Calculations on ordered AlAs0.25Sb0.75 [Cm, No. 8] (+0.75% biaxial strain in the (010) plane) with GGA-PBEsol yield a longest distance from Al to its first shell of neighbours of 2.712 Å and a strain normal to the (010) plane of -0.474 %.
Calculations on ordered In0.8Al0.2Sb [Imm2, No. 44] with GGA-PBEsol yield a longest distance from Al to its first shell of neighbours of 2.711 Å.
Calculations on Al2GaInO6 [Cm, No. 8] (-1.5% biaxial strain in the (010) plane) with GGA-PBEsol yield a longest distance from Al to its first shell of neighbours of 2.036 Å and a strain normal to the (010) plane of 0.971 %.
With r²SCAN, we obtain for Ga3AlSb2As2 [Pmm2] (+1% biaxial strain in the (100) plane) a longest distance from Al to its first shell of neighbours of 2.651 Å and a strain normal to the (100) plane of -0.528 %.